Compound  Symmetry  Theory  Result  lab value
galena (PbS)  Fm-3m, No. 225  GW (G0W0 from PBE)  calculated band gap 0.8 eV  band gap 0.4 eV (galena)
Cr3Sn  Pm-3n, No. 223  r2SCAN  lattice constant a 4.752 Å; density 8.500 g/cm³; mean distance to the nearest neighbour 2.446 Å  -